Formula & Space group & System & Method & Remark & Surface energy [J/m2] \\
\hline
Pd4Al3Si & R3 & (2-1-13) surface & r²SCAN & - & 1.55 \\
Ca$_2$Nb$_5$O$_9$(100) slab & P4/mmm & - & r²SCAN & - & 1.22 \\
Nd$_3$Au$_3$Sb$_4$(110) slab & I-43d & different surface termination & r2SCAN+rVV10 & may be polar & 1.22 \\
Al$_2$CTe(110) slab & I-42d & - & r²SCAN & - & 1.15 \\
Cs3Bi7Se12 & Cm & (20-1) surface & r²SCAN & - & 0.20 \\
Ti$_3$NbTl$_2$C$_2$(10-11) slab & P3m1 & - & r2SCAN+rVV10 & - & 2.16 \\
Ga$_{15}$CrSi$_{16}$O$_{48}$(001) slab & Cm & - & r²SCAN & - & 1.11 \\
RbGe$_3$NbO$_9$(10-10) slab & P-6c2 & - & r²SCAN & may be polar & 1.16 \\
Cu$_2$InSe$_2$S(33-1) slab & Cc & - & r²SCAN & - & 0.48 \\
Sr$_2$GaTaO$_6$ (strontium gallium tantalate) & I4/m & (103)-oriented surface & r²SCAN & - & 1.39 \\
Ti$_2$Ir$_6$B(111) slab & Fm-3m & - & r²SCAN & - & 2.60 \\
Ba$_2$YGaTe$_5$(112) slab & Cmc2$_1$ & - & r²SCAN & - & 0.45 \\
YTi$_2$Ir$_2$(101) slab & I4/mmm & - & r²SCAN & - & 1.87 \\
AgCuZnGeTe$_4$(110) slab & I-4 & - & r2SCAN+rVV10 & perhaps lowered by a distortion & 0.48 \\
half-Heusler VCoSb(111) slab & - & - & r²SCAN & - & 1.45 \\
Ti$_2$InC(0001) slab & P6$_3$/mmc & - & r2SCAN+rVV10 & - & 2.10 \\